First-principles data

Crystal; Space group; Case; Functional; Remark; Result
zincblende zinc telluride; -; Cl–vacancy defect pair (Cl_Te–V_Te); hybrid DFT (HSE06); -; total magnetisation (charge state +3) 0 μ_B
AmS2Br2; C2/m, no. 12; -; r2SCAN+rVV10; -; formation energy -1.24 eV per atom
cobalt ditelluride; P-3m1, no. 164; (01-13) surface plane, terminated by Te over Co; r2SCAN+rVV10; -; surface energy σ 0.61 J m⁻²
diopside (calcium magnesium disilicate); -; antisite Si on the Mg sublattice (Si_Mg), in the growth regime where the defect forms most readily; r2SCAN with HSE06 band edges; further charges may be stable; formation energy with the Fermi level at midgap 0.95 eV